First-principles data

## clean (2 × 1) Si(001) surface, gain peak (mostly the symmetric Si-H stretch of SiH2 bonded to two Ge) in the infrared difference spectrum (after less before, reacting groups only, field normal to the surface, 20 cm-1 line width) of the step SiH2(g) → SiH2* (at the two atoms of one dimer (bare Ge and bare Ge)), 2.4 nm² cell
r2SCAN+rVV10 results
remark: not checked against measurements; this method's intensities are noisy on Si and Ge, and weak ones by twofold or more; the product may have lower forms
gain in integrated IR intensity per cell, taken as that of one line of matching height: 44 km/mol

## OH-terminated α-cristobalite SiO₂(101) with 4.9 single Si-OH groups per nm², gain peak (mostly the O-H stretch of OH bonded to Si) in the infrared difference spectrum (after less before, reacting groups only, field normal to the surface, 20 cm-1 line width) of the step O-SiH2I* + H2O → O-SiH2(OH)* + HI (earlier: SiH2I2 binds at O-H and loses I as HI), 1.6 nm² cell
r2SCAN+rVV10 results
remark: not checked against measurements; the product may have lower forms
gain in integrated IR intensity per cell, taken as that of one line of matching height: 7.0 km/mol